## MgHf3N in Pm-3m
r2SCAN meta-GGA results
net spin moment: 0.00 μB per atom